[r²SCAN] Pd₄Hf₃Sb₄ (I4̄2m, tetragonal): Pugh ratio (K/G) = 2.48, v_l = 4.28 km s⁻¹, v_t = 2.19 km s⁻¹, average sound velocity = 2.46 km s⁻¹, Debye temperature = 258 K, κ_L,min = 0.60 W/m-K
[r²SCAN] Cu₈Ir (I4/mmm, tetragonal) (remark: metallic, and in good metals electrons carry most of the heat): Pugh ratio (K/G) = 3.15, v_l = 4.86 km s⁻¹, v_t = 2.29 km s⁻¹, average sound velocity = 2.58 km s⁻¹, Debye temperature = 337 K, κ_L,min = 1.0 W/m-K
[r2SCAN+rVV10] Ag₃CsSe₂ (C2/m, monoclinic): Pugh ratio (K/G) = 2.49, v_l = 2.88 km s⁻¹, v_t = 1.47 km s⁻¹, average sound velocity = 1.65 km s⁻¹, Debye temperature = 167 K, κ_L,min = 0.37 W/m-K
[r²SCAN] SnZnCa₂F₈ (P2/m, monoclinic): Pugh ratio (K/G) = 3.66, v_l = 5.15 km s⁻¹, v_t = 2.30 km s⁻¹, average sound velocity = 2.60 km s⁻¹, Debye temperature = 325 K, κ_L,min = 0.96 W/m-K